DFT results

Task: estimate the HSE12s result for the (010) facet of Cd1 Cu1 Ga1 S3 [No. 8] (3.8 Å film).
Answer: calculated Eg (direct) 2.962 eV